Simulation summary

Crystal & System & Method & Remark & Transition level above valence band of 4H-SiC (0/-2) [eV] & Transition level above valence band of 4H-SiC (-1/-2) [eV] \\
\hline
C vacancy near the interface of SiO$_{2}$ on the (1-100) face of 4H-SiC & 0.2 Å into the 4H-SiC from interface 1, at a site bonded to 1 O + 3 Si & r²SCAN & one site in one model; one charge is only metastable; the defect moves or rebonds away from this site; its rebonding leaves an atom further out short of a bond; not converged with the cell's size; the same calculation in HSE06 missed its lab check & 3.32 & 3.31 \\